Calculated properties

[r2SCAN meta-GGA] α-Al₂O₃ [R-3c], H interstitial, charge +1: H–Al distance to the 2nd nearest Al atom = 2.10 Å, H–Al stretching force constant for the 2nd nearest Al atom = 3.7 eV/Å², H–O distance (3rd nearest O atom) = 2.15 Å, H–O stretching force constant for the 3rd nearest O atom = -0.5 eV/Å², d(H–O) for the 4th nearest O atom = 2.27 Å, H–O stretching force constant for the 4th nearest O atom = -0.6 eV/Å²
[HSE06 hybrid DFT] B3 AlAs, As-site H, charge +2, H relaxed off the site: hydrogen–aluminum separation (2 closest Al atoms neighbouring H or its initial position) = 1.93 Å, longitudinal force constant between H and each of the 2 nearest Al atoms neighboring it or its starting site = 0.1 eV/Å², distance r(H–Al) to the 3rd–4th nearest Al (counting atoms neighbouring H or its initial position) = 3.66 Å, k_stretch(H–Al) for the 3rd–4th closest Al to H among those adjacent to it or to its initial site = -0.2 eV/Å²